{"compound": "splitting of surface-bound MoBr3 into surface-bound MoBr2 and one bromine adatom on the molybdenum/silicon-terminated (110) face of tetragonal MoSi2", "method": "r²SCAN+rVV10//rev-vdW-DF2", "remark": "the same calculation in rev-vdW-DF2 missed its lab check; no saddle, and the path may rise further; the top lies below the separated reactants or products", "energy of the proposed path's top above the adsorbed reactant [eV]": -0.20}